When cobalt substituting for gallium in β-gallium oxide (octahedral Ga site, neutral charge state, defect concentration 1 × 10²⁰ cm⁻³, lattice parameters b < c < a) is calculated with PBEsol (partly with r²SCAN force constants) + T-matrix and Boltzmann transport (remark: the same calculation in r2SCAN missed its lab check), the a-axis phonon thermal conductivity at room temperature is 12.3 W m⁻¹ K⁻¹, the lattice thermal conductivity along the b axis at room temperature is 20.4 W m⁻¹ K⁻¹ and the κ$_{lat}$ normal to the ab plane at room temperature is 16.1 W m⁻¹ K⁻¹.